DFT results

Within r2SCAN+rVV10, the (0 0 1) facet of Zn(NO3)2·2H2O (P21/c, #14) (top layer 2 O, then N, from the bulk band edges) is found to have a CBM depth below vacuum of 4.8 eV.
The (1 1 1) facet of Cu2YO4 (C2/c, #15) (top layer O, then O and YO, from the bulk band edges) was studied in HSE06, where its CBM depth below vacuum equals 4.4 eV.
Within r2SCAN+rVV10, the (10-1) surface of Ba2SiTe2S2 (P21/m) (ending in Ba over Te, from the bulk band edges) is found to have a CBM depth below vacuum of 2.4 eV.
Within HSE06, the (1 0 0) facet of TlNa3Cs2O4 (P21/c, #14) (top layer Na, then Na and 2 Cs, from the bulk band edges) is found to have a CBM depth below vacuum of 1.1 eV.
Within HSE06, the (1 0 0) facet of WSnCu6Se8 (F-43m, #216) (top layer a half-occupied layer of Cu2Sn, then 4 Se, from the bulk band edges) is found to have a CBM depth below vacuum of 4.5 eV.
Within r2SCAN+rVV10, the (2 1 0) facet of Cd3MgTe4 (P-43m, #215) (top layer a half-occupied layer of Cd, then a half-occupied layer of Te, Mg (out of MgCd) and 2 Te, from the bulk band edges) is found to have a CBM depth below vacuum of 3.8 eV.
Within r2SCAN, the (1 1 0) facet of GeS2 (I-42d, #122) (top layer a half-occupied layer of Ge, then S, from the bulk band edges) is found to have a CBM depth below vacuum of 3.7 eV.
Within r2SCAN, the (1 1 1) facet of MoCuO4-III (top layer 2 O, then O, from the bulk band edges) is found to have a CBM depth below vacuum of 5.6 eV.
The (10-14) facet of ZnMgSeS (R3m, #160) (top layer Mg, then SeS, from the bulk band edges) was studied in r2SCAN, where its CBM depth below vacuum equals 3.1 eV.
Within HSE06, the (1 1 0) facet of ZrAgYS4 (Imma, #74) (top layer a half-occupied layer of Ag, then S, from the bulk band edges) is found to have a CBM depth below vacuum of 4.4 eV.
Within HSE06, the (1 0 1) facet of VBaO3Cl (Pnma, #62) (top layer Cl, then Ba, from the bulk band edges) is found to have a CBM depth below vacuum of 4.1 eV.
Within r2SCAN, the (14-50) facet of ScY3O6 (R-3, #148) (top layer O, then Y3O5, from the bulk band edges) is found to have a CBM depth below vacuum of 0.0 eV.
The (10-14) facet of ilmenite-type TiZnO3 (R-3, #148) (top layer O, then 2 O, from the bulk band edges) was studied in HSE06, where its CBM depth below vacuum equals 3.6 eV.
The (0 0 1) facet of MnSe2O5 (C2/c, #15) (top layer Se, then O, from the bulk band edges) was studied in HSE06, where its CBM depth below vacuum equals 2.6 eV.
The (0 1 -1) facet of WCuO4 (P-1, #2) (top layer O, then Cu, from the bulk band edges) was studied in HSE06, where its CBM depth below vacuum equals 3.9 eV.
Within HSE06, the (10-10) facet of La2O2Se (P-3m1, #164) (top layer a half-occupied layer of Se, then LaO, from the bulk band edges) is found to have a CBM depth below vacuum of 2.5 eV.